Calculated properties

| compound | symmetry | case | functional | remark | result |
|---|---|---|---|---|---|
| Zr5BN4 | I4/m | (1 0 0) face, terminated by half a layer of ZrB over ZrN | r2SCAN meta-GGA | - | surface energy 2.12 J/m2 |
| delafossite AgRhO2 | R-3m | interstitial Ag, in the growth that favours it most | r2SCAN with HSE06 band edges | - | E_form (E_F at midgap) 2.94 eV |
| CsNiI3 | P63/mmc | (11-20) surface, ending in half a plane of CsNiI over I | r2SCAN+U+rVV10 | - | sphere-integrated magnetic moment of the topmost nickel atoms 1.57 Bohr magnetons |
| MgBeSn2As4 | I-4 | Mg vacancy (V_{Mg}), optimal growth conditions for forming the defect | r2SCAN+rVV10 with HSE06 band edges | - | formation energy (charge -2, Fermi level at VBM) 3.02 eV |
| TiSnS3 | Pnma | (1 0 0) face, terminated by Sn over S, S, Ti and S, from the bulk band edges | HSE06 hybrid DFT | - | EA 4.06 eV |
| Na2LuMoO4(PO4) | Ibca | Lu on the Na site (Lu_{Na}) | HSE06 hybrid DFT | - | ε(+2/+1) − E_v 4.23 eV; E_c − ε(+2/+1) 1.48 eV; ε(+1/0) − E_v 4.78 eV; E_c − ε(+1/0) 0.93 eV |
| NaNdS2 | R-3m | (0001) face, terminated by half a layer of Na over S | r2SCAN meta-GGA | - | surface energy 0.50 J/m2 |
| MgAs2 | I4_122 | Se replacing As (Se_{As}) | r2SCAN with HSE06 band edges | - | ε(+1/0) − E_v 1.24 eV; E_c − ε(+1/0) 0.25 eV; ε(0/-1) − E_v 1.40 eV; E_c − ε(0/-1) 0.09 eV |
| Li2C6H4O8S2·2H2O | P-1 | N replacing O (N_{O}), Wyckoff position 2i (0.11, 0.86, 0.65), chemical potentials set by the decomposition products | r2SCAN+rVV10 with HSE06 band edges | further charges may be stable | formation energy (charge 0, Fermi level at VBM) 1.64 eV; formation energy (charge -1, Fermi level at VBM) 3.95 eV |
| ordered crystalline IGZO | - | neutral O vacancy (V_{O}) (on the site with bonds of Ga 1.87, Zn 1.98, Zn 1.98, Ga 2.15 Å), neutral charge state | RPA+ on HSE06's orbitals | this method missed its lab check | formation energy referenced to half an isolated O2 molecule 4.56 eV |
| BaSb2O6 | P-31m | Sb vacancy | r2SCAN with HSE06 band edges | - | zero-phonon transition energy for hole capture by the q = -1 defect 2.71 eV; lattice relaxation energy for hole capture by the -1 charge state 1.18 eV; ⟨ħω⟩ (h⁺ capture, initial q = -1) 38 meV; classical activation energy for non-radiative capture of a hole by the defect with charge -1 0.49 eV; free-to-bound emission peak (radiative hole capture, initial q = -1) 1.52 eV; 300 K emission peak width (FWHM) for capture of a VBM hole by the -1 charge state 0.63 eV |
| NbRhPt4 | Cmmm | (110) surface, ending in Rh over Pt | r2SCAN meta-GGA | - | electron work function 4.83 eV |